Calculated properties

Calculations on interstitial H next to interstitial O in InGaZnO4 (P2/m) (Ga and Zn ordered in rows, charge +1, on the O site with 1 Ga at 1.94 Å and 3 In at 2.21 to 2.23 Å, atom: Zn with 4 O at 1.91 to 1.99 Å, 3.6 Å from the defect) with r2SCAN ΔSCF (remark: such values missed their lab check, which had only other elements) yield a Zn 2p XPS chemical shift relative to the defect-free host of 0.59 eV, a Zn 2p BE shift due to initial-state effects, relative to the perfect lattice of 0.65 eV and a final-state term of the Zn 2p CLS (referenced to the defect-free bulk) of -0.06 eV.